Simulation summary

Sn diffusion along the coincidence interface of Cu(111) with N-terminated WC-type TaN(0001), matched at 4:3 surface cells, rotated by 30°, TaN strained by -0.6% and -0.6% | RPBE (remark: the same calculation in r2SCAN missed its lab check; an idealized interface) | Sn_Cu–V_Cu pair migration barrier along [-101]: 0.79 eV | Sn_Cu–V_Cu pair migration barrier along [1-21]: 0.79 eV